Within r2SCAN, trigonal Mg$_2$Hg$_2$Se$_3$Te [P3m1] (+1% isotropic strain within the (0001) plane) is found to have a frequency of the lowest Γ-point optical mode (negative values denote imaginary frequencies) of 18.59 1/cm.
Within PET-OMat-S (machine-learned potential), tetragonal Co$_4$Ni [I4/m] is found to have a heat of formation of 0.01 eV atom⁻¹.